Calculated properties

[r²SCAN] amorphous InGaZnO4 of low density (5.24 g/cm³), Ga atom (bonded to 4 O; 3.77 Å from the defect) at interstitial H (charge +1; as a hydroxyl; nearest metals Zn at 2.6 Å, In at 2.6 Å, In at 2.7 Å, Zn at 2.9 Å and Zn at 3.1 Å) (remark: such values missed their lab check; a learned potential made the glass): ⁷¹Ga NMR quadrupolar coupling parameter C_Q = 22.3 MHz, asymmetry parameter η of the electric field gradient tensor = 0.82